First-principles data

crystal; symmetry; functional; result
KNa2FeO3; Pnma; r²SCAN; mean combined spin moment of each Fe atom and the polarization it induces 4.76 μB
Sr2MnAs2; Ibam; r²SCAN; mean combined spin moment of each Mn atom and the polarization it induces 4.74 μB
melilite-type Ba2MnSi2O7; -; r2SCAN+U; mean combined spin moment of each Mn atom and the polarization it induces 5 μB
monoclinic MnCl6F2; C2/m; r²SCAN; mean combined spin moment of each Mn atom and the polarization it induces 3.76 μB